1. aqueous SiF2O(SiH2O) + HF ring-opening reaction (Si–O scission at SiF2-O, cluster model of strained SiO2), microsolvated by 3 additional waters, etchant at 1 mol L⁻¹, second alternative to the lowest-energy path found, associative mechanism: ωB97M-V/C-PCM//B3LYP-D4 (remark: this method missed its lab check; rough, as a constrained structure stands in for a saddle) activation free energy at 25 °C (largest rise from the reactants or any earlier minimum) 39.4 kJ mol⁻¹
2. one Mn atom on free-standing monolayer 1H-WSe2 with a vacancy of one W and three of its Se neighbours (cut from the upper face): HSE06+rVV10 on r2SCAN+rVV10 geometries (remark: the same calculation in r2SCAN+rVV10 missed its lab check) Eb at the lowest-energy site, relative to the free atom (positive = bound) 3.69 eV, saddle-point energy for passing through, measured from the free-atom limit -3.64 eV, energy of the lowest-energy site referenced to the adatom on the pristine sheet -3.43 eV, relative energy of the pass-through transition state (zero: adatom on pristine sheet) -3.38 eV
3. dissociative electron attachment to gas-phase GeCl2(CO) producing GeCl2⁻ and CO: r2SCAN-D4//ωB97X-D3(BJ) (remark: not checked against measurements) 0 K thermochemical threshold energy -1.39 eV
4. gaseous SiFBr3, name: tribromofluorosilane: ωB97M-V without VV10//ωB97X-D3(BJ) magnitude of the dipole moment 0.69 D, mean static electronic polarisability 12.8 Å^3
5. Cl substituting for Co at the coincidence interface of B20 CoSi(001) with Ta-terminated WC-type TaN(0001), substituting on the most compressed Co site, one solute atom per 1.54 nm², matched at 8:21 surface cells, rotated by 0°, TaN strained by -0.5% and -1.5%: r2SCAN (remark: not checked against measurements; an idealized interface, with no sites tried inside the TaN; the host has moments that may be an artifact; the interface was relaxed in a higher electronic state; the solute relaxes over 1 Å off that site) ΔE_seg from a substitutional site in bulk CoSi (negative = attractive) -1.58 eV
6. gaseous cymene, 10 Pa in 100 Pa of N2, cymene: p-cymene: unimolecular rate theory on r2SCAN-D4//PBE0-D3(BJ) (remark: the same calculation in ωB97M-V missed its lab check on main-group rates; faster routes may be missing) log k upper limit (base 10, k in s⁻¹) for total one-step unimolecular decomposition at 100 °C -19.7, log k upper limit (base 10, k in s⁻¹) for total one-step unimolecular decomposition at 200 °C -11.5, log k upper limit (base 10, k in s⁻¹) for total one-step unimolecular decomposition at 300 °C -6.1, log k upper limit (base 10, k in s⁻¹) for total one-step unimolecular decomposition at 400 °C -2.4, lower-limit temperature for total one-step unimolecular decomposition at 0.01 s⁻¹ 410 °C
7. gaseous MnMe(CO)⁺, sextet, cation of: carbonyl(methyl)manganese: ωB97X-D3(BJ) zero point energy (ZPE) 1.129 eV, lowest harmonic wavenumber ν̃_min 27 cm-1, maximum harmonic vibrational wavenumber 3137 cm-1
8. clean monoclinic HfO2(-111), ordered monolayer of the phosphonic acid C11H25O4P (R-PO(OH)2 → RPO3H* + H*, R = 11-hydroxyundecyl, H* on a surface anion): r2SCAN+rVV10 on rev-vdW-DF2 geometries (remark: not checked against measurements; a small difference, which magnifies errors; at one density or more, a proton has passed between the heads, so the equation gives their average form; at one density or more, protons moved, so the layer isn't quite the equation's product) differential reaction energy per molecule from 2.29 to 4.58 molecules/nm² (negative = favorable) -3.0 eV
9. amorphous TiO2 film surface with an areal OH density of 4.1/nm², reaction O-[C6H11]* + Ru(EtCp)2 → O-Ru(EtCp)* + [C6H11]EtCp (Ru(EtCp)2 = bis(ethylcyclopentadienyl)ruthenium) at a full inhibitor layer of 3-hexyne (bound by hexyne + H* → C6H11*; 2.7 per nm²), surface cell area 1.46 nm², p = 10 Pa: transition-state theory on r2SCAN+rVV10 (remark: not checked against measurements; a higher saddle may lie on the way; an unconfirmed saddle; one patch of a glass that a learned potential made; the separated products may be too high; with estimated vibrations) log10 of the net rate per site in s⁻¹ at 150 °C, ignoring competing reactions -31.4, log10 of the net rate per site in s⁻¹ at 250 °C, ignoring competing reactions -25.7, log10 of the net rate per site in s⁻¹ at 350 °C, ignoring competing reactions -21.8
10. Li2La2Si3 (Cmcm), r2SCAN structure, axes a < c < b: LAK ballistic conductance per unit area across the (001) plane 0.102 ×10¹⁵ S/m², ballistic conductance per unit area across the (100) plane 0.0957 ×10¹⁵ S/m², ballistic conductance per unit area across the (010) plane 0.0539 ×10¹⁵ S/m², ballistic conductance per unit area across the (110) plane 0.0949 ×10¹⁵ S/m², ballistic conductance per unit area across the (101) plane 0.0981 ×10¹⁵ S/m², ballistic conductance per unit area across the (011) plane 0.0981 ×10¹⁵ S/m²
11. amorphous InGaZnO4 of low density (5.24 g/cm³), O atom (of a hydroxyl; neighbours In at 2.11 Å (which has 4 O), In at 2.13 Å (5 O); H at 0.964 Å; 0.96 Å from the defect) at an O vacancy holding two H (charge +2; as one H on metal and a hydroxyl; the missing O was bonded to 2 In and 2 Zn; nearest metals In at 2.0 Å, In at 2.2 Å, Zn at 2.2 Å, Zn at 2.3 Å and Ga at 3.4 Å): LAK on r2SCAN geometries (remark: such values missed their lab check; a learned potential made the glass) C_Q(¹⁷O) -7.18 MHz, quadrupolar asymmetry parameter ηQ 0.35
12. an O vacancy near the interface of amorphous Al2O3 on amorphous In3GaZn2O8, 2.6 Å into the amorphous In3GaZn2O8 from interface 1: TASK (remark: one site in one model; a metastable level in HSE06; the glass itself may hold the carrier; the defect moves or rebonds away from this site; a lower structure may be missing; the same calculation in HSE06 missed its lab check) defect level (+2/+1) above EV of a-In3GaZn2O8 1.32 eV
13. bare, unpassivated (110) RuAl, surface Ru atom (bonded to 6 Al and 4 Ru, and to Cl of the adsorbate; 0.1 Å above the adsorbate-free surface's top heavy atom) beside intact adsorbed PCl3, adsorbate coverage of 1.00 per nm²: PBEsol ΔSCF on r2SCAN+rVV10 geometries (remark: its lab check passed, but had no case like this; its calibration, in a metal, may not carry over; at best metastable, as a reacted form is lower) EB(Ru 3d5/2) (EF = 0, calibrated to one experimental line) 278.80 eV
14. tetragonal (P42/nmc) HfO2 with La on 12.5% of the cation sites and compensating vacancies on 3.12% of the O sites, with the dopants clustered on neighbouring sites, Hf28La4O62 supercell, cell shape and volume relaxed to zero stress: PBEsol (remark: not checked against measurements; the tetragonal cell is distorted, and is tetragonal only on average) calculated energy band gap (counting any defect levels) 4.04 eV
15. bare Cu(111) surface, ordered monolayer of the amine C6H7N (R-NH2 → RNH2*, R = phenyl), Γ = 5.21 molecules nm⁻², 2/cell: BEEF-vdW on rev-vdW-DF2 geometries (remark: not checked against measurements) surface work function prior to functionalisation 4.99 eV
16. a-Si3N4 with an areal density of 4.3 per nm² for NH2 and 4.3 per nm² for NH, reaction NH2* + HCOOH → O2CH* + NH3, surface cell area 1.16 nm², p = 10 Pa: transition-state theory on rev-vdW-DF2//r2SCAN+rVV10 (remark: this method missed its lab check on sticking probabilities; its edge-sharing tetrahedra may be unusually reactive; one patch of a glass that a learned potential made; the slab has a lower form) log10 of the net rate per site in s⁻¹ at 150 °C, ignoring competing reactions 0.0, log10 of the net rate per site in s⁻¹ at 250 °C, ignoring competing reactions 0.0, log10 of the net rate per site in s⁻¹ at 350 °C, ignoring competing reactions 0.1, log10 of the net rate per site in s⁻¹ at 450 °C, ignoring competing reactions 0.1
17. Sn-doped tetragonal ZrO2 (P42/nmc) with 12.5% of the cation sites substituted, zero external stress, random alloy modelled by one Zr28Sn4O64 SQS: r2SCAN+rVV10 (remark: not checked against measurements) pseudocubic short-axis length 5.085 Å, second-longest pseudocubic lattice parameter 5.090 Å, longest pseudocubic lattice parameter 5.249 Å
18. Ta(NH3)Br3 adsorbed on N-terminated ε-TaN(10-11): RPBE//rev-vdW-DF2 (remark: the same calculation in rev-vdW-DF2 missed its lab check; some starts fell apart, so it may be short-lived) formation energy relative to Ta(s), HBr(g), NH3(g) and H2(g) -5.16 eV
19. bare (010) surface of NiSi (space group Pnma, b < a and b < c), Cl atom (bonded to Mo, and to Ni of the surface) of intact adsorbed MoO2Cl2, adsorbate coverage of 0.89 per nm²: r2SCAN on r2SCAN+rVV10 geometries (remark: the thin slab distorts; the surface is metastable, as it has a lower form) initial-state Bader charge of Cl (no core hole) -0.52 e, Bader charge of Cl with the core hole (hole charge included) -0.01 e, increase in the adsorbate's Bader electron population with the core hole (an overestimate of the charge transfer) 0.70
20. solid As4O6 (SMILES O1[As]2O[As]3O[As]1O[As](O2)O3), molecular crystal, space group Fd-3m, 2 formula units per primitive cell: rev-vdW-DF2 calculated density 3.960 g/cc, lattice constant 10.990 Å, lowest optical phonon frequency at q = 0 78 cm-1
21. amorphous InZnO_x (In/Zn = 1/3), O atom (bonded to 2 In and 2 Zn; 3.90 Å from the defect) (the higher in coupling of 2 such) at an O vacancy holding one H (charge -1; as H on metal; the missing O was bonded to 1 In and 3 Zn; nearest metals In at 1.4 Å, Zn at 1.8 Å, Zn at 2.1 Å, Zn at 2.7 Å and Zn at 3.3 Å): HSE06 on r2SCAN geometries (remark: such values missed their lab check; a learned potential made the glass; it may ionize in a larger cell; metals trap two of the electrons, and in HSE06 such forms are almost never as stable as charge +1) C_Q(¹⁷O) 2.22 MHz
22. freestanding (111)-oriented Hf0.5Zr0.5O2 thin film 2 cation layers thick, cut from the ferroelectric orthorhombic Pca2_1 phase, polar along c, Hf and Zr ordered in alternate layers, positive face with 4 adsorbed H2O minus 1 H⁺, negative face with 4 adsorbed H2O plus 1 H⁺, all per 45 Å²: one-shot HSE06 on r2SCAN+rVV10 orbitals and geometries (remark: not checked against measurements) γ_surf (mean of both faces, relative to the crystal and free H2O at 0 K) -0.17 J m⁻², E − E_ref (ref.: bulk monoclinic P21/c with isolated H2O at 0 K) -55.2 meV per cation, E_rel of the parent crystal (reference: bulk monoclinic P21/c) 66.1 meV per cation, H2O uptake energy per cell with respect to the clean slab (negative values favor uptake) -7.705 eV
23. the gas-phase dissociative electron attachment e⁻ + MgCl(NHtBu) → MgCl⁻ + NHtBu: B2GP-PLYP-D3(BJ)//ωB97X-D3(BJ) (remark: not checked against measurements) 0 K thermochemical threshold energy 1.80 eV
24. dissociative ionization of gaseous Cr(PF3) to Cr + PF3⁺ + 2 e⁻ by electron impact: CCSD(T)//ωB97X-D3(BJ) (remark: not checked against measurements) 0 K thermochemical threshold energy 11.37 eV